Computed values

DFT (PBEsol) run on CaRuGa₂ [Pnma] finished: volume = 18.4 Å³ per atom
DFT (r2SCAN) run on Al₅P₄Sb [I4̄], Vac_Sb× center, 40-atom supercell, referenced to the pure elements finished: formation energy = 3.94 eV